DFT results

MoZrN2 (#123)
functional: PBE
density: 7.996 g/cm3
mean distance to the closest neighbouring atom: 2.231 Å
unit cell dimension a: 3.155 Å
unit-cell parameter c: 4.488 Å
average Mo-site bond length (6 nearest neighbors): 2.235 Å

cubic SrSnO3 (#221)
functional: PBE
density: 6.072 g/cm3
mean distance to the closest neighbouring atom: 2.227 Å
unit cell dimension a: 4.112 Å
minimum nearest-neighbour distance for Sn: 2.056 Å
experiment: SrSnO3 (orthorhombic, Pnma): density = 6.56 g/cm³ (powder, X-ray density)

Ti4Co7Si6 (#229)
functional: PBEsol
density: 6.279 g/cm3
mean distance to the closest neighbouring atom: 2.380 Å
unit cell dimension a: 7.420 Å
average Si-site bond length (5 nearest neighbors): 2.311 Å

MgFe2B2 (#139)
functional: PBE
remark: not the ground state
density: 5.227 g/cm3
mean distance to the closest neighbouring atom: 2.087 Å
unit cell dimension a: 3.391 Å
unit-cell parameter c: 8.711 Å
average Mg-site bond length (16 nearest neighbors): 2.662 Å